O-transfer step from adsorbed O3 to the Ru(10-15) surface, O3* → O2* + O* / r²SCAN+rVV10//rev-vdW-DF2 (remark: not checked against measurements) / reaction energy E_rxn, non-interacting separate adsorbates: -3.54 eV
gaseous InHBr⁻, singlet, anion of: bromohydridoindium / ωB97X-D3(BJ) / zero-point energy: 0.120 eV
GaN (hexagonal, P63mc) with 2.78% Mg occupancy on the Ga site (1.2×10²¹ cm⁻³), periodic dopants in charge state q = 0, undoped lattice parameters from r2SCAN, w/o SOC / TASK on r²SCAN geometries (remark: the same calculation in HSE06 missed its lab check) / m_opt,c of the pristine host under rigid-band hole doping to the same carrier concentration: 1.40 m_e / optical mass m*_opt normal to c (undoped host, rigid bands, same hole concentration): 1.39 m_e
amorphous In-Ga-Zn oxide (In:Ga:Zn = 1:1:2), In atom (with a share of the trapped electrons; neighbours O at 2.10, 2.15, 2.19 and 2.31 Å; nearest metal In at 2.80 Å; 2.64 Å from the defect) at interstitial H (charge -1; as a hydroxyl; nearest metals Ga at 2.4 Å, In at 2.6 Å, Zn at 2.9 Å, Ga at 3.1 Å and Ga at 3.3 Å) / r2SCAN (remark: not checked against measurements; a learned potential made the glass; metals trap two of the electrons, and in HSE06 such forms are almost never as stable as charge +1; includes a lasting rearrangement of the glass; without the cell's charged background, about 0.2 eV higher per unit of positive charge; with the core hole its sign may differ) / initial-state ΔBE(In 1s) vs. the In mean in the defect-free film: 0.12 eV / defect-induced initial-state shift in the In 1s binding energy of the same atom: 0.34 eV
free-standing Hf0.5Zr0.5O2 slab (parent phase: polar orthorhombic Pca21, orientation: (111), cation layers: 8), c as the polar axis, Hf layers alternating with Zr layers, 45 Å² surface cell with 4 H2O added to each side and 1 H⁺ removed from the positive side and placed on the negative side / r²SCAN+rVV10 (remark: not checked against measurements) / average bond length in cation layer 7 from the positive polar surface: 2.139 Å / average bond length in cation layer 8 from the positive polar surface: 2.141 Å
amorphous In-Ga-Zn oxide (In:Ga:Zn = 4:2:3), Zn atom (bonded to 4 O; 3.90 Å from the defect) at an O vacancy (charge 0; the missing O was bonded to 3 In and 1 Zn; nearest metals In at 1.8 Å, Zn at 1.8 Å, In at 2.5 Å, In at 3.1 Å and Zn at 3.6 Å) / r2SCAN (remark: not checked against measurements; a learned potential made the glass; with the core hole its sign may differ) / initial-state ΔBE(Zn 1s) vs. the Zn mean in the defect-free film: 0.20 eV / defect-induced initial-state shift in the Zn 1s binding energy of the same atom: 0.08 eV
polar orthorhombic (Pca21) HfO2 with Bi on 12.5% of the cation sites and compensating vacancies on 3.12% of the O sites, stress-free, one quasi-random Hf28Bi4O62 cell, uniform polarization reversal with oxygen crossing the cation planes, through Pbcm / PBEsol (remark: the same calculation in r2SCAN+rVV10 missed its lab check; real films switch at far lower fields) / theoretical intrinsic coercivity from the steepest slope of the polarization-reversal path, forward: 18.1 MV/cm / E_c (intrinsic, max. path slope, backward): 15.7 MV/cm
amorphous Si3N4 with 4.3 NH2 and 4.3 NH per nm², reaction N-H* + HfCp2Cl2 → N-Hf(C5H5)2Cl* + HCl (HfCp2Cl2 = dichlorobis(cyclopentadienyl)hafnium) at a full inhibitor layer of acetic acid (bound by AcOH + NH2* → C2H3O2* + NH3; 4.3 per nm²), 1.16 nm² cell / HSE06-D3(BJ)//r²SCAN+rVV10 (remark: not checked against measurements; a higher saddle may lie on the way; a spectator ligand has slipped on or left its metal; its edge-sharing tetrahedra may be unusually reactive; one patch of a glass that a learned potential made; the slab has a lower form) / apparent activation energy relative to the separated reactants: 2.86 eV / reaction barrier from the adsorbed state: 3.82 eV / shift of the transition-state energy by the inhibitor, inhibited less uninhibited surface, each at its best site: 3.06 eV